DFT results

Formula & Symmetry & System & Method & Remark & Average Fermi velocity [×10⁵ m/s] \\
\hline
Hf5ZnSb3 & P63/mcm & r2SCAN structure & PBEsol & - & 3.75 \\
BaPb & Cmcm & r2SCAN structure, axes c < a < b & PBEsol & - & 5.26 \\
scandium gallium carbide Sc$_3$GaC & Pm-3m & relaxed using the r2SCAN functional & LAK & its Fermi surface is small, so slight doping could change this greatly & 2.78 \\
CaAu4Cd2 & I4/mmm & r2SCAN structure & LAK & - & 10.4 \\
zirconium molybdenum phosphide ZrMoP & P-62m & relaxed using the r2SCAN functional & r2SCAN+SOC & - & 3.16 \\
TaSiAs & P4/nmm & relaxed using the r2SCAN functional & HSE06 & - & 5.35 \\
Ba-Pt-Cd compound BaPtCd$_2$ & Cmcm & geometry optimized at the r²SCAN level, axis convention a < c < b & r2SCAN+SOC & - & 5.85 \\
La-Rh compound LaRh & Cmcm & geometry optimized at the r²SCAN level, axis convention a < c < b & r2SCAN & - & 5.44 \\
Ca-Pd-Cd compound CaPdCd$_2$ & Pnma & after r2SCAN structural relaxation, unit cell with c < a < b & r2SCAN+SOC & - & 5.74 \\
Sr-Pd-In compound SrPdIn$_2$ & Cmcm & geometry optimized at the r²SCAN level, axis convention a < c < b & HSE06 & - & 8.15 \\
platinum aluminum phosphide Pt$_5$AlP & P4/mmm & relaxed using the r2SCAN functional & LAK & - & 7.57 \\
tantalum sulfide Ta$_6$S & P-1 & geometry optimized at the r²SCAN level, axis convention a < c < b & r2SCAN & - & 2.52 \\
La-Pd-Ga compound LaPd$_2$Ga$_2$ & P4/nmm & relaxed using the r2SCAN functional & r2SCAN & a lower, magnetic state may exist & 5.15 \\
tantalum nickel phosphide TaNiP & Pnma & structure optimized with r2SCAN, axes chosen so that c > a > b & HSE06 & - & 6.02 \\
SrSn3 & R-3m & r2SCAN structure & PBEsol & - & 5.76 \\
lanthanum silver silicide LaAg$_2$Si$_2$ & I4/mmm & relaxed using the r2SCAN functional & LAK & - & 7.94 \\
Li-Au-Bi compound Li$_2$AuBi & F-43m & relaxed using the r2SCAN functional & HSE06 & the lattice has imaginary phonons at 295 K in one or more functionals & 10.1 \\
Pd3Pb2Te2 & Pmmn & r2SCAN structure, axes a < c < b & HSE06 & - & 7.55 \\
Au2InGa2 & P63/mmc & r2SCAN structure & r2SCAN & - & 10.9 \\
Hf5Si3 & P63/mcm & r2SCAN structure & r2SCAN & - & 4.40 \\
D024 ZrPt$_3$ & P6$_3$/mmc & relaxed using the r2SCAN functional & LAK & - & 6.07 \\
BaCu2Sb2 & P4/nmm & r2SCAN structure & r2SCAN & - & 8.28 \\
MoSi2-type Ti$_2$Zn & I4/mmm & relaxed using the r2SCAN functional & HSE06 & - & 4.35 \\
Y-Sn compound YSn$_2$ & Cmcm & after r2SCAN structural relaxation, unit cell with c < a < b & r2SCAN & - & 8.47 \\
La2Al2I & P63/mmc & r2SCAN structure & r2SCAN+SOC & without dispersion, so weakly bound layers or chains may lie too far apart & 5.15 \\
Ni-Ti-In compound Ni$_2$TiIn & Fm-3m & relaxed using the r2SCAN functional & HSE06 & the lattice has imaginary phonons at 295 K in one or more functionals & 4.29 \\
tin niobium sulfide SnNbS$_2$ & P6$_3$/mmc & relaxed using the r2SCAN functional & r2SCAN+SOC & - & 9.01 \\
LuRuB2 & Pnma & r2SCAN structure, axes b < a < c & LAK & - & 2.09 \\
cubic CsHgCl3 & Pm-3m & r2SCAN structure & PBEsol & without dispersion, so weakly bound layers or chains may lie too far apart; its Fermi surface is small, so slight doping could change this greatly; it has a gap, or nearly one, in some functional, so may be no metal & 4.59 \\
Sr-Mg-Pt compound SrMgPt & Pnma & structure optimized with r2SCAN, axes chosen so that c > a > b & PBEsol & - & 6.44 \\
calcium aluminum germanide Ca$_3$Al$_2$Ge$_2$ & Immm & r2SCAN-optimized geometry with lattice parameters a < b < c & HSE06 & - & 6.08 \\
cobalt boride CoB & Pnma & structure optimized with r2SCAN, axes chosen so that a > c > b & PBEsol & it has a gap, or nearly one, in some functional, so may be no metal & 1.50 \\